Computed values

r²SCAN+SOC predicts that Al-site Si (site 2 of 2) in Ag$_{3}$CuAl$_{2}$ in #156 (site fraction 1/8) (remark: doubtful: it includes the strain energy of another functional's geometry) has a substitutional energy of 0.83 eV.
Experimentally, GaSb (sphalerite, F-43m) has a density of 5.619 g/cm³. r²SCAN predicts that GaSb (gallium(III) antimonide) in #119 has a cell parameter a of 5.489 angstrom, a unit cell dimension c of 3.109 angstrom, a calculated density of 6.789 g/cm^3, a mean distance to the closest neighbouring atom of 2.852 angstrom and a minimum distance between any two atoms of 2.852 angstrom.